Calculated properties

## Ca₂Pd₉Hg (P4/mmm)
r2SCAN meta-GGA results
incompressibility: 122 GPa

## LaSc₂O₄ (Cmcm), (130) surface
r2SCAN meta-GGA results
work function Φ: 2.5 eV

## Sr2CuRuO6 (Cm)
r2SCAN meta-GGA results
density ρ: 6.08 g/cm3
E_hull (compound itself excluded from the hull): 31 meV/atom
cohesive energy per atom: 4.98 eV per atom

## AcTiO₃ (I4/mcm), nonmagnetic calculation
r2SCAN meta-GGA results
formation energy from the elements: -3.5 eV per atom

## Sr₂CaPtSbTe₂ (P6₃/mmc), neutral calcium vacancy defect
r2SCAN meta-GGA results
change in net spin moment caused by a single vacancy: 0.00 Bohr magnetons

## Al₂Ge₂O₇ (P-1)
r2SCAN meta-GGA results
density ρ: 5.18 g/cm3
E_hull (compound itself excluded from the hull): 33 meV/atom
cohesive energy per atom: 5.64 eV per atom

## CdSnAs2 (Pbam)
r2SCAN+rVV10 results
Wulff-averaged surface energy: 0.52 J/m²
fractional area of the dominant set of symmetry-equivalent faces on the Wulff polyhedron: 35 %
equilibrium crystal shape (ECS) flatness: 1.48
Wulff shape elongation: 1.05
equilibrium crystal shape (ECS) sphericity Ψ: 0.89
formation energy at a particle size of 5 nm: -0.011 eV per atom

## Pb₂AlNbO₆ (Fm-3m)
r2SCAN meta-GGA results
calculated band gap: 3.0 eV

## GeSb₂Se₄ (R3m), (11-20) surface
r2SCAN+D4 results
γ_surf: 0.4 J/m²

## NbSe (I41md)
r2SCAN+rVV10 results
formation energy from the elements: -0.7 eV per atom

## Ag2S (I4132)
r2SCAN+rVV10 results
density ρ: 7.27 g/cm3
E_hull (compound itself excluded from the hull): 11 meV/atom
cohesive energy per atom: 3.23 eV per atom
lab value: Ag2S (P21/c): cohesive energy 3.03 eV per atom (heats of formation); Ag2S (acanthite/argentite): density 7.248 g/cm³

## AgBiS₂ (silver bismuth sulfide) (Pnma)
r2SCAN+rVV10 results
total magnetic moment per atom: 0.0 μ_B/atom

## SnB₂O₄ (Pbcn)
r2SCAN meta-GGA results
Wulff-averaged surface energy: 0.30 J/m²
fractional area of the dominant set of symmetry-equivalent faces on the Wulff polyhedron: 30 %
equilibrium crystal shape (ECS) flatness: 1.45
Wulff shape elongation: 1.31
equilibrium crystal shape (ECS) sphericity Ψ: 0.83
formation energy at a particle size of 5 nm: -2.163 eV per atom

## InAs₃O₉ (P-1)
r2SCAN meta-GGA results
density ρ: 3.65 g/cm3
E_hull (compound itself excluded from the hull): 18 meV/atom
cohesive energy per atom: 4.18 eV per atom

## Na₂Cu(SO₄)₂ (P-1)
r2SCAN+U+rVV10 results
remark: the magnetic order is undecided
total magnetic moment per atom: 0.1 μ_B/atom

## Hf₂Ti₆C₃N₄ (P4₃32)
r2SCAN meta-GGA results
shear modulus G: 162 GPa
Young modulus: 394 GPa

## Zr2TiN3 (Immm)
r2SCAN meta-GGA results
total magnetic moment per atom: 0.0 μ_B/atom

## Ga₄SiS₈ (F-43m)
HSE06 hybrid DFT results
calculated direct gap E_g^dir: 1.49 eV

## CaCu2ZrO4 (Pbcm), (100) surface
r2SCAN meta-GGA results
IP: 3.5 eV

## V₂Mo₂O₁₁ (Pmn2₁)
r2SCAN meta-GGA results
density ρ: 3.87 g/cm3
E_hull (compound itself excluded from the hull): 31 meV/atom
cohesive energy per atom: 5.69 eV per atom

## SrCa₂SiO₅ (I4/mcm)
r2SCAN meta-GGA results
shear modulus G: 69 GPa
Young modulus: 169 GPa

## HgCo₃Si₄O₁₁Cl₂ (Cm), scheme: MBD-FI, parts: layers
HSE06+MBD-FI (on r2SCAN+U+rVV10's structures) results
exfoliation energy E_exf from HSE06 with the MBD-FI dispersion correction: 7.0 meV/Å^2

## Zr₂Si₃ (Pmma), (110) surface
r2SCAN meta-GGA results
work function Φ: 4.1 eV

## NaSrP (P-62m)
r2SCAN+rVV10 results
cell volume per atom: 25 A^3/atom

## Mg₂RuIrSi₂ (P-4m2)
r2SCAN meta-GGA results
formation energy from the elements: -0.6 eV per atom

## Ca₈Sn₂Te₉ (P-3m1), neutral calcium vacancy defect, Ca-rich limit
r2SCAN meta-GGA results
defect formation enthalpy ΔH_f: 4.7 eV

## Y2Sc3O7 (C2/m)
r2SCAN meta-GGA results
cell volume per atom: 12 A^3/atom

## Cd₃Ga₂Te₂O₁₂ (I4₁/acd), (110) surface
r2SCAN meta-GGA results
remark: perhaps lowered by a distortion
γ_surf: 0.9 J/m²

## CsLa₃Hf₄Sb₂Te₂O₂₄ (P-3)
r2SCAN meta-GGA results
total magnetic moment per atom: 0.0 μ_B/atom

## Cu2PdAuO4 (Pnnm)
r2SCAN meta-GGA results
cell volume per atom: 12 A^3/atom

## TaMo2Ga2B4 (Pmma)
r2SCAN meta-GGA results
cell volume per atom: 11 A^3/atom

## Nb11VB23H (Cm)
r2SCAN meta-GGA results
total magnetic moment per atom: 0.0 μ_B/atom